{"compound": "TiSiC₂", "space_group": "P6₃mc", "method": "PBE", "elastic constant C33 [GPa]": 354.2, "elastic constant C44 [GPa]": 38.69, "Poisson's ratio (Hill average)": 0.316, "longitudinal speed of sound in a polycrystal [km/s]": 8.918, "transverse speed of sound in a polycrystal [km/s]": 4.631, "elastic Debye temperature [K]": 677.1}
{"compound": "ZrHfN₂", "space_group": "P-6m2", "method": "PBEsol", "elastic constant C33 [GPa]": 562.4, "elastic constant C44 [GPa]": 130.3, "Poisson's ratio (Hill average)": 0.248, "longitudinal speed of sound in a polycrystal [km/s]": 6.814, "transverse speed of sound in a polycrystal [km/s]": 3.945, "elastic Debye temperature [K]": 576.2}
{"compound": "Na₃PSe₄ (sodium tetraselenophosphate)", "space_group": "P-42₁c", "method": "PBEsol", "elastic constant C33 [GPa]": 36.71, "elastic constant C44 [GPa]": 4.77, "highest zone-centre vibration of the computed cell [cm⁻¹]": 436.9}
{"compound": "SnGe2SeTe2", "space_group": "P3m1", "method": "PBE", "elastic constant C33 [GPa]": 36.37, "elastic constant C44 [GPa]": 24.54, "Poisson's ratio (Hill average)": 0.225, "longitudinal speed of sound in a polycrystal [km/s]": 3.262, "transverse speed of sound in a polycrystal [km/s]": 1.944, "elastic Debye temperature [K]": 210.7}
{"compound": "ThAl3", "space_group": "P63/mmc", "method": "PBEsol", "elastic constant C33 [GPa]": 157.2, "elastic constant C44 [GPa]": 75.29, "highest zone-centre vibration of the computed cell [cm⁻¹]": 317.6, "Poisson's ratio (Hill average)": 0.291, "longitudinal speed of sound in a polycrystal [km/s]": 4.885, "transverse speed of sound in a polycrystal [km/s]": 2.651}
{"compound": "Hf2ZrCN2", "space_group": "I4mm", "method": "PBEsol", "elastic constant C33 [GPa]": 573.0, "elastic constant C44 [GPa]": 162.3, "Poisson's ratio (Hill average)": 0.218, "longitudinal speed of sound in a polycrystal [km/s]": 6.758, "transverse speed of sound in a polycrystal [km/s]": 4.058, "elastic Debye temperature [K]": 587.2}
{"compound": "ReMo₃", "space_group": "P4/mmm", "method": "LDA", "elastic constant C33 [GPa]": 517.0, "elastic constant C44 [GPa]": 131.0, "Poisson's ratio (Hill average)": 0.316}
{"compound": "Zn₂SO", "space_group": "P4/mmm", "method": "revPBE", "elastic constant C33 [GPa]": 195.9, "elastic constant C44 [GPa]": 54.87, "Poisson's ratio (Hill average)": 0.271, "longitudinal speed of sound in a polycrystal [km/s]": 5.910, "transverse speed of sound in a polycrystal [km/s]": 3.311, "elastic Debye temperature [K]": 455.3}
{"compound": "Cs₂HF", "space_group": "R-3m", "method": "PBE", "remark": "doubtful", "elastic constant C33 [GPa]": 23.26, "elastic constant C44 [GPa]": 9.33, "Poisson's ratio (Hill average)": 0.257, "longitudinal speed of sound in a polycrystal [km/s]": 2.525, "transverse speed of sound in a polycrystal [km/s]": 1.443, "elastic Debye temperature [K]": 152.7}
{"compound": "Si4GeC2Sn", "space_group": "P3m1", "method": "GFN1-xTB (tight binding)", "elastic constant C33 [GPa]": 189.6, "elastic constant C44 [GPa]": 33.40, "highest zone-centre vibration of the computed cell [cm⁻¹]": 754.5, "energy of mixing from Si4Ge3Sn and Si4C3Sn in the P3m1 structure [meV/atom]": 91.35}
{"compound": "AlInScN₃", "space_group": "P3m1", "method": "PBEsol", "elastic constant C33 [GPa]": 438.4, "elastic constant C44 [GPa]": 111.9, "Poisson's ratio (Hill average)": 0.251, "longitudinal speed of sound in a polycrystal [km/s]": 8.032, "transverse speed of sound in a polycrystal [km/s]": 4.634, "elastic Debye temperature [K]": 695.8}
{"compound": "Sc₄O₃S₃", "space_group": "R32", "method": "PBE", "elastic constant C33 [GPa]": 166.9, "elastic constant C44 [GPa]": 50.83, "Poisson's ratio (Hill average)": 0.320, "longitudinal speed of sound in a polycrystal [km/s]": 7.282, "transverse speed of sound in a polycrystal [km/s]": 3.744, "elastic Debye temperature [K]": 494.4}